Calculated properties

Within r²SCAN, an O atom (bonded to 1 Ga and 3 Zn at 1.90 to 2.24 Å) in amorphous Ga-Zn mixed oxide with a molar Ga-to-Zn ratio of 1:1 (defect-free, quenched sample 2) (remark: such values missed their lab check; a learned potential made the glass) is found to have an electric quadrupole coupling constant C_Q of the O-17 nucleus of 3.35 MHz and a η (EFG) of 0.63.
Within LAK on r2SCAN geometries, a Zn atom (bonded to 5 O; 3.56 Å from the defect) at an O vacancy holding one H (charge +1; as H on metal; the missing O was bonded to 3 In; nearest metals In at 2.0 Å, In at 2.0 Å, In at 2.2 Å, Ga at 3.5 Å and Zn at 3.7 Å) in amorphous 3:1:2 indium-gallium-zinc oxide (remark: such values missed their lab check; a learned potential made the glass) is found to have a ⁶⁷Zn quadrupolar coupling constant C_Q of 14.1 MHz.
Within HSE06-D3(BJ)//r2SCAN+rVV10, the reaction [C2H3O2]* + Hf(MeCp)2Me(OMe) → Me* + [C2H3O2]Hf(MeCp)2(OMe) (Hf(MeCp)2Me(OMe) = methoxo(methyl)bis(methylcyclopentadienyl)hafnium) at a full inhibitor layer of acetic acid (bound by AcOH + NH2* → C2H3O2* + NH3; 4.3 per nm²) on amorphous Si3N4 film surface with NH2 and NH site densities of 4.3 and 4.3 nm⁻², respectively (1.16 nm² cell) (remark: not checked against measurements; its edge-sharing tetrahedra may be unusually reactive; one patch of a glass that a learned potential made; the slab has a lower form) is found to have an energy of the adsorbed products relative to the separated reactants of -0.48 eV.
rutile TiO2 with 2 Al for Ti and 2 Cl for O in 8 formula units (lowest arrangement found, stress-free, space group Cm, the ideal rutile cell's axes a ≤ b) was studied in LDA (remark: the same calculation in PBEsol on the r2SCAN+rVV10 structure missed its lab check), where its optical dielectric constant along the a axis equals 5.42, its ion-clamped dielectric constant along b equals 5.42 and its high-frequency dielectric constant along c equals 6.61.
Within r2SCAN on r2SCAN+rVV10 geometries, 2H-MoS2 (P63/mmc) with a substitutional As_S density of 3.7×10²⁰ cm⁻³ (1% of the S sublattice) (bulk layered crystal, periodic array of neutral dopants, at the undoped r2SCAN+rVV10 lattice, no spin-orbit coupling) (remark: not checked against measurements) is found to have a folding-corrected band slope dE/dk at the Fermi surface relative to the undoped band's of 0.97, a Bloch character of the unfolded band at the Fermi energy of 91 %, a fraction of the band's weight on arsenic at the Fermi surface of 2.1 % and a contribution of the replaced host atom to the band at the Fermi surface before doping of 0.3 %.
The reaction [C2H5S]* + Hf(NMe2)4 → NMe2* + [C2H5S]Hf(NMe2)3 (Hf(NMe2)4 = tetrakis(dimethylamido)hafnium) at a full inhibitor layer of ethanethiol (bound by EtSH + OH* → C2H5S* + H2O; 3.3 per nm²) on amorphous HfO2 with 6.7 OH per 100 Å² of surface (1.19 nm² cell, gas at 10 Pa) was studied in transition-state theory on HSE06-D3(BJ)//r2SCAN+rVV10 (remark: not checked against measurements; from a constrained structure, not a true saddle; in the adsorbed product the ligand only bridges to the surface; one patch of a glass that a learned potential made; the products lie above the transition state; with estimated vibrations), where its log10 of the net rate per site in s⁻¹ at 150 °C, for this reaction in the absence of competing ones equals -7.6, its log10 of the net rate per site in s⁻¹ at 250 °C, for this reaction in the absence of competing ones equals -7.6 and its log10 of the net rate per site in s⁻¹ at 350 °C, for this reaction in the absence of competing ones equals -7.6.
Within rev-vdW-DF2, NO* → N* + O* on Si-terminated Mo3Si(110) (remark: this method missed its lab check; the saddle has no imaginary mode on a rigid slab) is found to have an activation energy from the adsorbed reactant of 0.28 eV.
the reaction Ti(N(CH3)2)2Cl* + Al(CH3)3Cl* → Ti(N(CH3)2)2(CH3)Cl* + Al(CH3)2Cl* on Al-terminated γ-TiAl(110) was studied in r2SCAN+rVV10//rev-vdW-DF2 (remark: the same calculation in rev-vdW-DF2 missed its lab check; a lower minimum lies just before the saddle; only an estimate, as no saddle converged; the slab's lower magnetic state isn't used), where its activation energy relative to the separately adsorbed reactants equals 1.69 eV.
C on S's site next to N on S's site in 2H-MoS2 (space group P63/mmc) (2H polytype, at the measured lattice, charge -1, atom: N with 1 C at 1.58 Å and 3 Mo at 2.04 Å, part of the defect) was studied in r2SCAN ΔSCF (remark: such values missed their lab check), where its N 1s core-level binding energy shift relative to substitutional N on the S site in charge state -1 equals 1.25 eV, its N 1s initial-state CLS vs. N_S (q = -1) equals 0.92 eV and its core-hole screening contribution to the N 1s binding-energy shift with respect to substitutional N_S with charge -1 equals 0.33 eV.
Within optB88-vdW//rev-vdW-DF2, the reaction Al(CH3CH(CH2)CH3)2(N(CH3)2)* → Al(CH3CH(CH2)CH3)(N(CH3)2)* + CH3CH(CH2)CH3* on Al-terminated Al3Ti(110) (remark: this method puts whole depositions too far uphill) is found to have a ΔE of reaction with adsorbates at infinite separation of -0.25 eV.
the C + Bi system (two neutral atoms in free space) (lowest electronic state found, the interaction energy over the bare nuclei's repulsion) was studied in scalar-relativistic r2SCAN (remark: not checked against measurements; lacks spin-orbit coupling, which matters here), where its screening function Φ(R = 1.4 Å) equals 0.00149, its screening function Φ(R = 1.5 Å) equals 0.000621, its screening function Φ(R = 1.6 Å) equals 1.34e-05, its screening function Φ(R = 1.8 Å) equals -0.000637 and its screening function Φ(R = 2 Å) equals -0.000831.
Within scalar-relativistic MP2, a system of two uncharged He atoms in free space (lowest electronic state found, spin-unrestricted) (remark: unlike r2SCAN's) is found to have a number of spin-up minus spin-down electrons with the atoms 0.35 Å apart of 2.
Within HSE06, SiO2/Si(001) interface with a nearby oxygen vacancy (0.2 Å into the Si from interface 2, at a site bonded to 2 Si) (remark: one site in one model; one charge is only metastable; this method missed its lab check; includes rebonding) is found to have a vertical trap level E_T − E_V(Si) for charge +1 → 0 of 0.66 eV, a lattice relaxation energy following the vertical +1 → 0 transition of 1.78 eV and a configuration-coordinate difference ΔQ between the +1 and 0 charge states of 9.9 amu^½ Å.
beryllium-substituted zincblende Al0.67Sc0.33N with a cation-site dopant fraction of 18.8% balanced by vacancies at 6.25% of the nitrogen positions (stress-free, one quasi-random Al23Sc16Be9N45 cell) was studied in PBEsol (remark: the same calculation in HSE06 missed its lab check), where its computed E_gap (counting any defect levels) equals 1.81 eV.
Within PBE0-D3(BJ) on r2SCAN+rVV10 geometries, the reaction Si-N + H2O → Si-OH + H-N of one molecule with one Si-N bond in vitreous Si2N2O (at one 1.79 Å bond picked for a low transition state, with the attacked Si bonded to 4 N, and the leaving N to 3 Si at angles of 93° and 156° to the bond) (remark: not checked against measurements; a learned potential made the glass) is found to have an energy of the unreacted molecule adjacent to the bond vs. the isolated molecule and guest-free glass of -0.41 eV.
A Ga atom (bonded to 4 O at 1.82 to 1.84 Å) in amorphous In-Ga oxide (In:Ga = 1:2) (defect-free, quenched sample 1) was studied in LAK on r2SCAN geometries (remark: such values missed their lab check; a learned potential made the glass), where its ⁷¹Ga quadrupolar coupling constant C_Q equals -12.7 MHz.
Within r²SCAN, an O atom (bonded to 3 Zn; 3.36 Å from the defect) at an O vacancy (charge 0; the missing O was bonded to 1 In and 3 Zn; nearest metals Zn at 1.5 Å, Zn at 1.7 Å, In at 1.9 Å, Zn at 2.5 Å and Zn at 3.6 Å) in amorphous 1:1:4 indium-gallium-zinc oxide (remark: not checked against measurements; a learned potential made the glass; with the core hole its sign may differ) is found to have an initial-state ΔBE(O 1s) vs. the O mean in the defect-free film of -0.38 eV and an initial-state O 1s core-level binding energy shift relative to the same atom in the defect-free structure of -0.04 eV.
cluster of 5 Nb atoms on Cu(111) (unreacted with the surface) was studied in RPBE (remark: the same calculation in r2SCAN+rVV10 missed its lab check), where its energy of the heaped or upright form less the flat-lying form equals 0.09 eV.
Within r2SCAN+rVV10, wurtzite AlN with 37.5% Mg and 12.5% W on the cation sublattice (stress-free, one quasi-random Al24Mg18W6N48 cell) is found to have a mean atomic charge of Al from Bader analysis of 2.49 e, a mean atomic charge of Mg from Bader analysis of 1.69 e, a mean atomic charge of W from Bader analysis of 2.48 e and a mean atomic charge of N from Bader analysis of -2.19 e.
Within transition-state theory with Eckart tunneling on r2SCAN-D4//ωB97X-D3(BJ), the gas-phase oxidative addition Pt(CH2CHCH2)2 + HI → PtH(CH2CHCH2)2I (remark: the same calculation in ωB97M-V missed its lab check on rates; may be far slower at low pressure) is found to have a common logarithm of the high-pressure limiting rate coefficient in cm³ molecule⁻¹ s⁻¹ at 100 °C of -14.5, a common logarithm of the high-pressure limiting rate coefficient in cm³ molecule⁻¹ s⁻¹ at 200 °C of -14.2, a common logarithm of the high-pressure limiting rate coefficient in cm³ molecule⁻¹ s⁻¹ at 300 °C of -14.0 and a common logarithm of the high-pressure limiting rate coefficient in cm³ molecule⁻¹ s⁻¹ at 400 °C of -13.9.
Within HSE06 on r2SCAN+rVV10 geometries, the 180° domain boundary on (21-30) in wurtzite BN (an IDB* with a kink every 2½ cells, whose step moves those kinks, at +4% biaxial strain across the polar axis) (remark: not checked against measurements) is found to have a σ_DW of 765.1 mJ/m² and a ΔE‡ for a one-step displacement of the whole domain wall, per wall area of 631.4 mJ/m².
Within r2SCAN+rVV10, a full inhibitor layer of pyridine (bound by pyridine + H* → C5H6N*) on amorphous TiO2 with 4.1 OH per nm² (1.46 nm² cell, 1.4 molecules per nm²) (remark: this method missed its lab check on layers' densities and losses; one more molecule would fit; one patch of a glass that a learned potential made) is found to have a mean energy of reaction per molecule of -1.25 eV and a reaction energy for returning the most weakly bound molecule to the layer of -1.05 eV.
Within harmonic transition-state theory on RPBE//rev-vdW-DF2, the reaction IrCl3* + Si* → IrCl2* + SiCl* on the Ir(111) surface (remark: a bond is so stretched that an adsorbate may be little more than its pieces; the barrier may be too low, as DFT didn't follow the whole path) is found to have a lg(k_rev/s⁻¹) at 300 °C, site-normalised, unit coverages of 0.7.
the He + Ga system (two neutral atoms in free space) (lowest electronic state found, classical scattering by the repulsive part of the potential, by centre-of-mass energy) was studied in scalar-relativistic PBE0 (remark: not checked against measurements), where its σ_m at 100 eV equals 1.31 Å², its σ_m at 300 eV equals 0.610 Å², its σ_m at 1000 eV equals 0.234 Å² and its σ_m at 3000 eV equals 0.0851 Å².
Within RPBE//PBE0-D3(BJ), the gas-phase reaction Al(C2H5)F2 → Al(C2H5)F + F (remark: not checked against measurements) is found to have a molar reaction enthalpy at 298 K of 621.3 kJ/mol.
Within PBEsol + Boltzmann transport, L12 Al3Li(111) with a flat, clean surface (111 Å² surface cell) (remark: the same calculation in r2SCAN missed its lab check on pure metals) is found to have a diffusivity of surface scattering, 1 - p (0 if perfectly specular) of 0.685, a surface-scattering contribution to the resistivity–thickness product per surface, thick-film limit of 9.69 μΩ cm nm, a degree of diffuse electron scattering 1 - p without relaxation (0 when purely specular) of 0.682 and an excess resistivity × film thickness per surface, thick-film limit, assuming completely diffuse surface scattering of 14.14 μΩ cm nm.
Within ωB97M(2)//PBE0-D3(BJ), the gas-phase reaction InMe2(NHiPr) → InHMe2 + HN=CMe2 (remark: not checked against measurements) is found to have an enthalpy of activation at 298 K (one step) of 121.2 kJ/mol.
a 2-atom Cu cluster on bare Si0.5Ge0.5(100), with buckled dimers (p(2×2)) (unreacted with the surface) was studied in rev-vdW-DF2 (remark: the same calculation in r2SCAN+rVV10 missed its lab check; an atom lies within the surface), where its energy of the heaped or upright form less the flat-lying form equals 0.11 eV.
Iron on the gallium sublattice at the As-core 30° Shockley partial dislocation in cubic gallium(III) arsenide (space group F-43m) (Burgers vector 1/6⟨112⟩, line along ⟨110⟩, glide plane (111), core structure: glide set, with its core atoms paired along the line, one defect per 16.0 Å of line) was studied in r²SCAN, where its d_min(Fe–X) in bulk, X = any neighboring atom, charge state -1 equals 2.42 Å, its Löwdin charge of Fe in the bulk, charge state -1 equals 0.96 e and its m_Hirshfeld(Fe) in the bulk, q = -1 equals 3.33 Bohr magnetons.
Within r2SCAN+rVV10, an inhibitor layer of trimethoxy(propyl)silane (bound by Si(nPr)(OMe)3 → SiC5H13O2* + CH3O*) on clean (100)-oriented TiN surface (1.78 nm² cell, 0.6 molecules per nm²) (remark: its electronic state is in doubt) is found to have an average Si-N bond length to the surface of 1.69 Å, an average O-Ti bond length to the surface of 2.26 Å, a mean net Bader charge of the largest adsorbed fragment per molecule of 0.72 e and a supercell dipole moment change from the uninhibited surface, positive when the positive end points to the vacuum of 0.39 e Å.
Within HSE06, P on Al's site in wurtzite AlN (space group P63mc) (charge -1, spin 1/2, about Cs symmetry, nucleus: N with 4 Al at 1.88 to 1.91 Å, 3.29 Å from the atom with the most spin, mean of 2 alike) (remark: this charge is never the stable one) is found to have an a_iso(¹⁴N) of 4.05 MHz, a ¹⁴N anisotropic hyperfine constant b (A∥ = a + 2b) of 0.67 MHz, a ¹⁴N quadrupole coupling constant e²qQ/h of -0.15 MHz, a quadrupole asymmetry parameter of 0.39, a net spin within the atom's Voronoi cell of 0.017 electrons and a l = 0 projected spin population in the atom's PAW sphere of 0.001 electrons.
Within BEEF-vdW on rescaled rev-vdW-DF2 geometries, S-doped W(110) (one substitutional dopant, site 2.2 Å below the surface) (remark: the same calculation in rev-vdW-DF2 missed its lab check on pure metals) is found to have a S_W defect formation energy with chemical potentials from gas-phase H2S minus H2 for S and the elemental solid for W of 2.60 eV and a solute segregation energy (zero at the corresponding site 4.4 Å deep, negative where this site is more stable) of 0.08 eV.